[HSE06 hybrid DFT] VO3 (threefold site) adjacent to Ta and Sr in HfO2 with Δμ(O) = −2 eV: trap depth of the first electron = 1.77 eV, optical depth of the first trapped electron = 3.14 eV, U_eff = 0.286 eV, binding energy = 2.09 eV